- trigonal TiSe2(0001) with a cubic Nb3Sn(111) overlayer: r2SCAN+rVV10 work of interfacial separation 1.85 J/m^2, shortest interatomic distance across the interface 2.51 Å, work function of Nb3Sn minus that of TiSe2 -1.79 eV
- Cu(001) in contact with SrF2(111): r2SCAN+rVV10 with HSE06 band edges electron injection barrier 3.38 eV